DFT results

Si(001)–SiO$_{2}$ interface, O atom (bonded to 2 Si at 1.63 to 1.64 Å with an angle of 149°; 1.6 Å from the defect's centre; 0.7 Å into the Si from the interface) at a Si dangling bond (backed by two Si and one O) (charge 0; spin moment 1 μB; 1.3 Å into the Si from the interface) in a stack
functional: PBEsol ΔSCF on HSE06 geometries
remark: atoms' shifts narrowly missed their lab check; one small model of the interface
initial-state part of the defect-induced O 1s BE shift (same atom, with vs. without the defect): 0.09 eV
final-state relaxation contribution to the O 1s BE shift vs. the same atom with no defect: -0.18 eV

(101)-oriented α-cristobalite SiO$_{2}$ with a single-silanol surface concentration of 4.9 × 10¹⁴ cm⁻², O atom (in C9H17N2O3Zr; bonded to C and O; accepting an H bond from O; one of 2 alike) of the adsorbed product of the step O-Zr(C5H5)(NMe2)2* + O3 → O-Zr(NMe2)2(C5H5O3)* (earlier: ZrCp(NMe2)3 binds at O-H and loses NMe2 as HNMe2), coverage = 0.61/nm2
functional: r2SCAN ΔSCF on r2SCAN+rVV10 geometries
remark: not checked against measurements; the product may have lower forms
O 1s BE shift due to initial-state effects (reference: O attached to one O in an isolated O$_{3}$ molecule): -0.25 eV

HfO$_{2}$(001) (monoclinic, fluorinated, bridging F: 7.6 nm⁻²), O atom (bonded to H and O, and to Hf of the surface; donating an H bond to F, donating an H bond to O; one of 2 alike) of intact adsorbed H2O2, coverage = 0.95/nm2
functional: r2SCAN ΔSCF on r2SCAN+rVV10 geometries
remark: its lab check passed, but had no case like this; one of several forms of this termination; the surface is metastable, as it has a lower form
initial-state component of the O 1s binding energy shift with respect to the substrate line: 2.51 eV

hexagonal La$_{2}$O$_{3}$ with a bare (0001) surface, surface O atom (bonded to 4 La; 0.8 Å below the adsorbate-free surface's top heavy atom) beside intact adsorbed HfCl4, coverage = 0.83/nm2
functional: r2SCAN ΔSCF on r2SCAN+rVV10 geometries
remark: its lab check passed, but had no case like this; the substrate's O line converged slowly
initial-state component of the O 1s binding energy shift with respect to the substrate line: -0.23 eV

zircon-type hafnium orthosilicate, $\mathrm{P_{Si}}$–$\mathrm{V_{Hf}}$ complex, charge -1, atom: O with 1 O at 1.49 Å and 1 Si at 1.70 Å, 1.9 Å from the defect
functional: r2SCAN ΔSCF
remark: such values missed their lab check
initial-state O 1s binding-energy shift with respect to the pristine crystal: 1.76 eV

hydroxylated α-Al$_{2}$O$_{3}$(0001) (15.3 bridging OH/nm²), O atom (in C4FeO4; bonded to C; 3.8 Å above the adsorbate-free surface's top heavy atom; one of 2 alike) of the adsorbed product of the step Fe(CO)5 → Fe(CO)4* + CO, coverage = 0.73/nm2
functional: r2SCAN ΔSCF on r2SCAN+rVV10 geometries
remark: its lab check passed, but had no case like this; the product may have lower forms
initial-state component of the O 1s binding energy shift with respect to the substrate line: 3.10 eV

amorphous La$_{2}$O$_{3}$ film on amorphous HfO$_{2}$, O atom (bonded to 3 La at 2.26 to 2.37 Å; 3.8 Å from the defect's centre; 6.2 Å into the amorphous La2O3 from the interface) at an O vacancy (charge +1; spin moment 1 μB; 3.5 Å into the amorphous La2O3 from the interface) in a stack
functional: PBEsol ΔSCF on HSE06 geometries
remark: atoms' shifts narrowly missed their lab check; one small model of the interface
initial-state contribution to the O 1s core-level shift relative to the mean line position inside defect-free amorphous La$_{2}$O$_{3}$: -0.12 eV
O 1s binding energy shift arising from final-state effects, relative to the average line inside the amorphous La$_{2}$O$_{3}$ in the absence of the defect: -0.06 eV

amorphous Si$_{3}$N$_{4}$ bearing 4.3 NH$_{2}$ groups and 4.3 NH groups per square nanometer, O atom (in a molecule with no bond to the surface; bonded to H and C; donating an H bond to O) of intact adsorbed hexafluoroacetylacetone (enol), coverage = 0.86/nm2
functional: r2SCAN ΔSCF on r2SCAN+rVV10 geometries
remark: not checked against measurements; one small patch, and a learned potential made the glass; the surface is metastable, as it has a lower form; at best metastable, as a reacted form is lower
initial-state part of the O 1s shift (relative to O bonded to H and C in gaseous Hhfac): -0.48 eV

Si(001)–HfO$_{2}$ interface, O atom (bonded to 2 Si at 1.66 to 1.67 Å with an angle of 142°; 1.7 Å from the defect's centre; 0.1 Å into the amorphous HfO2 from the interface) at a Si dangling bond (backed by two Si and one O) (charge 0; spin moment 1 μB; 0.5 Å into the Si from the interface) in a stack
functional: PBEsol ΔSCF on HSE06 geometries
remark: atoms' shifts narrowly missed their lab check; one small model of the interface
initial-state part of the defect-induced O 1s BE shift (same atom, with vs. without the defect): 0.07 eV
final-state relaxation contribution to the O 1s BE shift vs. the same atom with no defect: -0.16 eV

pristine W(110), O atom (in C3NiO3; bonded to C) of the adsorbed product of the step Ni(CO)4 → Ni(CO)3* + CO*, coverage = 0.88/nm2
functional: r2SCAN ΔSCF on r2SCAN+rVV10 geometries
remark: not checked against measurements; the product may have lower forms
O 1s BE shift, initial-state part (adsorbate-free surface WF added, reference: O bonded to C in gas-phase Ni(CO)$_{4}$): -0.11 eV

SiO2 on 4H-SiC(1-100), O atom (bonded to 2 Si at 1.63 to 1.65 Å with an angle of 123°; 3.4 Å from the defect's centre; 0.3 Å into the amorphous SiO2 from the interface) at interstitial H (charge 0; spin moment 1 μB; 0.1 Å into the 4H-SiC from the interface) in a stack
functional: PBEsol ΔSCF on HSE06 geometries
remark: atoms' shifts narrowly missed their lab check; one small model of the interface
initial-state contribution to the O 1s core-level shift relative to the mean line position inside defect-free amorphous SiO$_{2}$: 0.03 eV
O 1s binding energy shift arising from final-state effects, relative to the average line inside the amorphous SiO$_{2}$ in the absence of the defect: -0.71 eV

bare Cu$_{2}$O(111) surface, O atom (bonded to C; one of 5 alike) of intact adsorbed Mo(CO)6, coverage = 0.81/nm2
functional: r2SCAN ΔSCF on r2SCAN+rVV10 geometries
remark: not checked against measurements; another termination may be more stable; the surface is metastable, as it has a lower form; partly dissociated, with a bond stretched by over 18%; includes a rearrangement of the slab; a bond of the surface opens
initial-state part of the O 1s shift (relative to O bonded to C in gaseous hexacarbonylmolybdenum): 0.22 eV

bare GaN(10$\bar{1}$0) surface, O atom (in O4Ru; bonded to Ru, and to Ga of the surface) of reacted RuO4 (split into O3Ru (on Ga and N) and O (on Ga)), coverage = 1.01/nm2
functional: r2SCAN ΔSCF on r2SCAN+rVV10 geometries
remark: not checked against measurements; other products may be lower
initial-state component of the O 1s binding energy shift with respect to O bound to Ru in gaseous RuO$_{4}$: -1.47 eV

hydroxylated anatase TiO2(001), with 4.7 terminal OH per nm², O atom (bonded to O and 3 Ti of the surface) of adsorbed atomic O, coverage 0.78 per nm²
functional: r2SCAN ΔSCF on r2SCAN+rVV10 geometries
remark: not checked against measurements; the real surface's full reconstruction is left out; a bond of the surface opens
O 1s BE shift, initial-state part (reference: O bonded to 2 H in gas-phase H$_{2}$O): 2.92 eV